DFT results

Within DFT-r2SCAN, the (110) surface of ZrCr2 [I41/amd] (ending in half a plane of Cr over Zr) is found to have a γ_surf of 2.05 J/m².

Substitutional magnesium on the scandium site in orthorhombic scandium(III) molybdate [#60] (in the growth that favours it most) was studied in r2SCAN with HSE06 band edges, where its E_form at the VBM (q = +1) equals 1.30 eV, its E_form at the VBM (q = 0) equals 2.02 eV and its E_form at the VBM (q = -1) equals 3.26 eV.

Within r2SCAN+rVV10 with HSE06 band edges, substitutional holmium on the zinc site in orthorhombic BeZnTe2 [#31] (in the growth that favours it most) is found to have an E_form at the VBM (q = 0) of 3.10 eV.

Within r2SCAN+rVV10 with HSE06 band edges, substitutional thulium on the antimony site in rhombohedral Sb2Te2S [#166] (in the growth that favours it most) is found to have a formation energy (EF = Eg/2) of 0.93 eV.

Within r2SCAN with HSE06 band edges, C on O's site in alpha-AgGaO2 [R-3m] (remark: further charges may be stable) is found to have a transition level ε(0/-) measured from the VBM of 1.65 eV and a transition level ε(0/-) measured down from the CBM of 0.37 eV.

A (010)-oriented surface of triclinic ordered Ga1.5Al0.5O3 [#2] (terminated by 2 O, with GaAlO2 beneath, from the bulk band edges) was studied in DFT-HSE06, where its E_vac − E_VBM equals 7.93 eV.

The dilute limit of Ag doping in vanadium aluminium carbide MAX phase [#194] was studied in DFT-r2SCAN (remark: it replaces Al; with a chemical potential of -0.67 eV for the replaced atom), where its solution enthalpy referenced to the pure solute element equals 0.74 eV.

Within DFT-r2SCAN, rhombohedral HfScN2 [#166] is found to have an average volume per atom of 11.5 Å³/atom.